First-principles data

Q: What does vdW-DF3-opt1 give for In3Ga2N5 (space group R3m)?
A: The calculated ε(lowest unoccupied) − ε(highest occupied) is 0.020 eV.

Q: What does HSE12s+SOC give for YScRuAg(110) (space group P4mm) (11.7 Å slab) (remark: doubtful: it includes the strain energy of another functional's geometry)?
A: The surface energy γ is 1.44 J/m².

Task: estimate the hybrid DFT (HSE06) result for Si substituting for Be in zinc blende beryllium sulfide (space group F-43m) (on 1 of 27 sublattice sites).
Answer: calculated widest gap in the density of states around E_F 2.355 eV and calculated ε(lowest unoccupied) − ε(highest occupied) 0.888 eV
When undoped BeS (F-43m) is measured, the band gap is 5.5 eV.

Q: What does r²SCAN+SOC give for InGa2AlP4(11-20) (space group P3m1) (9.8 Å slab) (remark: doubtful: it includes the strain energy of another functional's geometry)?
A: The surface energy γ is 0.73 J/m².

Task: estimate the DFT (r2SCAN) result for Sc5AuAl4 (space group P4/mmm).
Answer: lattice parameter a 3.381 angstrom and lattice constant c 16.86 angstrom

Task: estimate the SOGGA result for Ba4MgAg2 (space group P63/mmc).
Answer: average DOS within approximately ±0.4 eV of the Fermi level 0.975 states/eV per atom

Task: estimate the OFR2 result for PbTaNbV2O11 (space group R3m).
Answer: optical absorption threshold at 10 per micron 3.178 eV, spectral reflectance at 589 nm 18.94 %, refractive index at 589 nm 2.541, extinction coefficient k at 589 nm 0.000, refractive index at 193 nm 1.895 and extinction coefficient k at 193 nm 1.375

Q: What does hybrid DFT (HSE06) give for NbVMo3 (space group Cmcm)?
A: The calculated energy gap is 0.00 eV.

Task: estimate the DFT-LDA result for Ba substituting for Cs in Cs2ZnS2 (space group Ibam) (on 1 of 12 sublattice sites).
Answer: calculated ε(lowest unoccupied) − ε(highest occupied) 0.000 eV

Q: What does AM05 give for neutral antisite Ge on the Si sublattice (next to 3 Ge, 3 Mo, 2 Si and 2 W) in WMoGe2Si2 (space group Amm2) (36-atom host supercell)?
A: The average DOS within approximately ±0.4 eV of the Fermi level is 0.188 states/eV per atom.

Q: What does WC give for MgHgTe2(100) (space group Pmn21) (6.9 Å slab)?
A: The VBM depth below vacuum is 5.21 eV.

Q: What does DFT-LDA give for Ir5Rh4(010) (space group Immm) (8.1 Å slab) (remark: doubtful: it includes the strain energy of another functional's geometry)?
A: The surface energy γ is 3.82 J/m².

Task: estimate the DFT-LDA result for Ag2Co6CuIrAl6 (space group I4mm).
Answer: calculated energy gap 0.00 eV

Task: estimate the DFT (r2SCAN) result for Mg substituting for Hf (13-fold site) in Hf3Te2 (space group I4/mmm) (on 1 of 15 sublattice sites) (remark: doubtful: it includes the strain energy of another functional's geometry).
Answer: energy of substitution 0.85 eV

Q: What does MS0 give for a neutral Se vacancy (next to 3 In) in a sheet of InSe2 (24-atom cell)?
A: The net spin magnetic moment per cell is 2 μ_B and the highest spin magnetic moment among all atomic sites is 0.257 μ_B.

Q: What does DFT (r2SCAN) give for Au7Ag2(0001) (space group P-31m) (14.2 Å slab)?
A: The average DOS within approximately ±0.2 eV of the Fermi level is 0.272 states/eV per atom.

Q: What does DFT (r2SCAN) give for Cd substituting for Ca (3-fold site) in Ca8Pt5Au (space group I-4) (on 1 of 16 sublattice sites)?
A: The average DOS within approximately ±0.4 eV of the Fermi level is 0.380 states/eV per atom.

Q: What does hybrid DFT (HSE06) give for Be2Zn3Se5 (space group R3m)?
A: The lattice parameter a is 3.875 angstrom, the lattice constant c is 47.76 angstrom, the calculated density is 4.886 g/cm3, the avg. NN distance r_NN is 2.332 angstrom and the minimum interatomic distance is 2.215 angstrom.

Q: What does r²SCAN+D4 give for a (111)-oriented surface of cesium hexachlorocerate(IV) (Cs2CeCl6) (space group Fm-3m) (18.3 Å slab)?
A: The calculated energy gap is 2.03 eV.

Task: estimate the DFT (PBEsol) result for Cu substituting for Ag in Mg2La3Ag (space group P4/mmm) (1 in 4).
Answer: average DOS within approximately ±0.4 eV of the Fermi level 1.028 states/eV per atom

Task: estimate the HSE06+BSE result for CdMg3ZnO5 (space group P1).
Answer: spectral reflectance at 589 nm 11.07 % and refractive index at 589 nm 1.998

Q: What does SCAN give for SrSiH6 (space group R-3m)?
A: The mean atomic volume is 9.6 A^3/atom.

Q: What does DFT (r2SCAN) give for Al4N3P (space group Pm)?
A: The directional harmonic mean hole mass ⟨1/m_h*⟩⁻¹ is 0.394 mₑ.

Task: estimate the LDA+U result for Sr2LaFe3O9 (space group P-3m1).
Answer: magnetic moment 0.87 μB per atom